DFT results

* ZrCu4Zn (F-43m): r2SCAN-L volume 13.8 Å³/atom
* WSeTe (C2/m), C2/m order with 65% unlike pairs: r2SCAN+D3(BJ) volume 23.2 Å³/atom
* tetragonal Na2TlSbO4 (I-42m): LAK volume 17.0 Å³/atom
* orthorhombic La2PdCuSi4 (lanthanum palladium copper silicide) (Amm2): MACE-MPA-0 (machine-learned potential) volume 19.3 Å³/atom
* AlB5N6 (P3m1): GFN1-xTB (tight binding) volume 6.8 Å³/atom
* tetragonal Tl2MnF4 (thallium manganese fluoride) (I4/mmm): N12 volume 17.3 Å³/atom
* tetragonal BaPbAl4S8 (barium lead aluminum sulfide) (P422), +3% biaxial strain in the (100) plane: PBEsol volume 24.6 Å³/atom
* Ir2Ni (P-3m1), -1.5% biaxial strain in the (11-20) plane: PBEsol volume 12.8 Å³/atom